{"compound": "ordered Hf0.5Zr0.5C", "space_group": "#187", "system": "(11-20) face, film thickness 10.0 Å", "method": "DFT (PBEsol)", "surface energy per unit area [J m⁻²]": 3.64}
{"compound": "LaAsO3", "space_group": "#11", "system": "(001) face, film thickness 18.2 Å", "method": "DFT (PBE)", "surface energy per unit area [J m⁻²]": 0.44}